Task: estimate the rVV10 result for monoclinic NbO8Ti3 [#10] (+3% biaxial (100) strain at constant perpendicular cell length) (remark: doubtful).
Answer: electronic density of states near the Fermi level (within about 0.4 eV) 0.397 states/eV per atom

Task: estimate the rSCAN result for tetragonal BaNi2As2 [I4/mmm] (+3% uniaxial strain along [001]).
Answer: electronic density of states near the Fermi level (within about 0.2 eV) 0.750 states/eV per atom

Task: estimate the PBEsol result for CeZrNi4 [F-43m] (+3% uniaxial strain along [111], other dimensions held).
Answer: electronic density of states near the Fermi level (within about 0.2 eV) 1.536 states/eV per atom, ΔE vs. the undeformed cell 8.840 meV atom⁻¹ and uniaxial stress (tension positive) 6.711 GPa

Task: estimate the PBE result for Cd3ZnSe2Te2 [Cm] (-3% uniaxial strain along [001]).
Answer: directional harmonic mean hole mass ⟨1/mh*⟩⁻¹ 0.149 m0, ΔE vs. the undeformed cell 3.927 meV atom⁻¹ and uniaxial stress (tension positive) -1.262 GPa